amorphous InGaZnO$_4$ quenched at 270 K/ps, Ga atom (bonded to 4 O at 1.80 to 1.89 Å) (the lower in coupling of 2 such), quenched structure 8, no defects / r2SCAN (remark: such values missed their lab check; a learned potential made the glass) / ⁷¹Ga quadrupolar coupling constant C_Q: -20.0 MHz / electric-field-gradient (EFG) asymmetry η: 0.57